We ran DFT-r2SCAN on a (001)-oriented surface of monoclinic Ga2O3 (thickness t = 5.6 Å) and found that its CBM depth below vacuum is 4.87 eV. Measurements on Ga2O3 (C2/m) find an electron affinity of 4 eV (approximate).